r2SCAN+rVV10 predicts that one N2 molecule in amorphous SnO2 (at one cell's bottleneck, in a ring of 5 Sn and 5 O atoms, centred 1.75 Å from the nearest atom of the undisturbed glass, closest contact N to O 2.25 Å, at the transition state) (remark: a learned potential made the glass; bonds of the glass change; for the intact gas, which may also react with the glass) has a highest harmonic normal-mode frequency of the gas species with the glass network fixed of 2370 1/cm, a 2nd highest guest harmonic frequency in the frozen-host approximation of 440 1/cm, a harmonic vibrational frequency of the guest's 3rd highest mode with the glass atoms frozen of 350 1/cm, a 4th highest harmonic frequency of the guest (host atoms fixed) of 240 1/cm and a 5th highest harmonic frequency of the guest (host atoms fixed) of 190 1/cm.

r2SCAN+rVV10 predicts that one CH4 molecule in As2Se3 with an amorphous structure (most stable site in a single supercell, center 2.63 Å from the nearest unperturbed host atom, shortest guest–host distance d(H–Se) = 2.70 Å, static) (remark: a learned potential made the glass) has a 7th highest harmonic frequency of the guest (host atoms fixed) of 1310 1/cm, a 8th highest harmonic frequency of the guest (host atoms fixed) of 1290 1/cm, a 9th highest harmonic frequency of the guest (host atoms fixed) of 1290 1/cm, a 10th highest harmonic frequency of the guest (host atoms fixed) of 280 1/cm, a 11th highest harmonic frequency of the guest (host atoms fixed) of 270 1/cm and a 12th highest harmonic frequency of the guest (host atoms fixed) of 230 1/cm.

r2SCAN+rVV10 predicts that one N2 molecule in GeS2 with an amorphous structure (most stable site in a single supercell, center 3.78 Å from the nearest unperturbed host atom, shortest guest–host distance d(N–S) = 3.28 Å, static) (remark: a learned potential made the glass) has a highest harmonic normal-mode frequency of the gas species with the glass network fixed of 2490 1/cm, a 2nd highest guest harmonic frequency in the frozen-host approximation of 110 1/cm, a harmonic vibrational frequency of the guest's 3rd highest mode with the glass atoms frozen of 90 1/cm, a 4th highest harmonic frequency of the guest (host atoms fixed) of 60 1/cm, a 5th highest harmonic frequency of the guest (host atoms fixed) of 60 1/cm and a 6th highest harmonic frequency of the guest (host atoms fixed) of 40 1/cm.

r2SCAN+rVV10 gives one H2 molecule in WO3 with an amorphous structure (single-cell bottleneck, center-to-nearest-atom distance 3.05 Å in the pristine glass, closest approach 3.07 Å between H and O, evaluated at the transition state) (remark: a learned potential made the glass; its cells are open ones, with large voids; a lower path may be missing; the top is approximate, as no saddle converged) a highest harmonic normal-mode frequency of the gas species with the glass network fixed of 4390 1/cm, a 2nd highest guest harmonic frequency in the frozen-host approximation of 180 1/cm and a harmonic vibrational frequency of the guest's 3rd highest mode with the glass atoms frozen of 140 1/cm.

r2SCAN+rVV10 gives one H2 molecule in Hf2Si2O5N2 with an amorphous structure (at one cell's bottleneck, in a ring of 1 Hf, 5 Si, 4 N and 2 O atoms, centred 1.98 Å from the nearest atom of the undisturbed glass, closest contact H to O 2.15 Å, at the transition state) (remark: a learned potential made the glass) a highest harmonic normal-mode frequency of the gas species with the glass network fixed of 4530 1/cm, a 2nd highest guest harmonic frequency in the frozen-host approximation of 890 1/cm, a harmonic vibrational frequency of the guest's 3rd highest mode with the glass atoms frozen of 690 1/cm, a 4th highest harmonic frequency of the guest (host atoms fixed) of 450 1/cm and a 5th highest harmonic frequency of the guest (host atoms fixed) of 170 1/cm.

r2SCAN+rVV10 gives one H2 molecule in La2Si2O7 with an amorphous structure (most stable site in a single supercell, center 2.7 Å from the nearest unperturbed host atom, shortest guest–host distance d(H–O) = 2.48 Å, static) (remark: a learned potential made the glass) a highest harmonic normal-mode frequency of the gas species with the glass network fixed of 4300 1/cm, a 2nd highest guest harmonic frequency in the frozen-host approximation of 470 1/cm, a harmonic vibrational frequency of the guest's 3rd highest mode with the glass atoms frozen of 420 1/cm, a 4th highest harmonic frequency of the guest (host atoms fixed) of 340 1/cm, a 5th highest harmonic frequency of the guest (host atoms fixed) of 250 1/cm and a 6th highest harmonic frequency of the guest (host atoms fixed) of 170 1/cm.

r2SCAN+rVV10 gives one H2O molecule in amorphous TiSi2O6 (at one cell's lowest site, centred 2.32 Å from the nearest atom of the undisturbed glass, closest contact H to O 1.58 Å, at rest) (remark: a learned potential made the glass) a highest harmonic normal-mode frequency of the gas species with the glass network fixed of 3500 1/cm, a 2nd highest guest harmonic frequency in the frozen-host approximation of 3290 1/cm, a harmonic vibrational frequency of the guest's 3rd highest mode with the glass atoms frozen of 1610 1/cm, a 4th highest harmonic frequency of the guest (host atoms fixed) of 770 1/cm, a 5th highest harmonic frequency of the guest (host atoms fixed) of 730 1/cm and a 6th highest harmonic frequency of the guest (host atoms fixed) of 600 1/cm.

r2SCAN+rVV10 gives one triplet O2 molecule in x = 1.75 composition of a-SiOₓ modeled by Si40O70 (at one cell's bottleneck, in a ring of 7 Si and 7 O atoms, centred 1.9 Å from the nearest atom of the undisturbed glass, closest contact O to O 2.48 Å, at the transition state) (remark: the glass is a bond-switching model; the search can miss sites where the gas takes an electron or reacts) a highest harmonic normal-mode frequency of the gas species with the glass network fixed of 1610 1/cm, a 2nd highest guest harmonic frequency in the frozen-host approximation of 290 1/cm, a harmonic vibrational frequency of the guest's 3rd highest mode with the glass atoms frozen of 250 1/cm, a 4th highest harmonic frequency of the guest (host atoms fixed) of 170 1/cm and a 5th highest harmonic frequency of the guest (host atoms fixed) of 160 1/cm.